When a neutral Bi vacancy in rhombohedral Po2Bi2Se in R-3m (35-atom supercell) is calculated with DFT-LDA, the computed max. energy gap near EF is 0.304 eV and the computed energy gap between occupied and unoccupied states is 0.000 eV.
We ran hybrid DFT (HSE06) on a Ni atom occupying a Ge lattice site in hexagonal GST-147 (1 in every 4 substituted) and found that its computed max. energy gap near EF is 0.588 eV, its computed energy gap between occupied and unoccupied states is 0.588 eV, its total magnetic moment per cell is 2 μ_B and its largest local spin magnetic moment μ_spin is 1.389 μ_B. Measurements on GeSb4Te7 (amorphous) find an optical gap of 0.5 eV (film, optical transmission).
We ran DFT (r2SCAN) on a neutral In vacancy in tetragonal YInAl2N4 in I-4 (40-atom supercell) and found that its computed max. energy gap near EF is 1.161 eV and its computed energy gap between occupied and unoccupied states is 0.223 eV.
When a Pb atom occupying a Na lattice site (site 2 of 2) in orthorhombic Na3LiI4 in Cmmm (1 in every 12 substituted) is calculated with evGW@r2SCAN, the computed max. energy gap near EF is 2.975 eV and the computed energy gap between occupied and unoccupied states is 2.613 eV.
We ran r2SCAN+rVV10 on orthorhombic Fr2PtTe2 in Immm and found that its computed max. energy gap near EF is 1.041 eV and its computed energy gap between occupied and unoccupied states is 1.041 eV.
We ran hybrid DFT (HSE06) on a Si atom occupying an O lattice site in zircon-type gadolinium vanadate (doped with 12.5% silicon) (remark: doubtful) and found that its computed max. energy gap near EF is 1.632 eV.
We ran DD-r2SCANH on stannite Cu2ZnGeS4 in I-42m and found that its computed max. energy gap near EF is 1.625 eV and its computed energy gap between occupied and unoccupied states is 1.625 eV. In experiments on Cu2ZnGeS4 (I-42m), the band gap is 2.25 eV (stannite, 300 K, direct).
We ran DFT (PBEsol) on monoclinic In2AlP2As in Cm and found that its computed max. energy gap near EF is 0.921 eV and its computed energy gap between occupied and unoccupied states is 0.921 eV.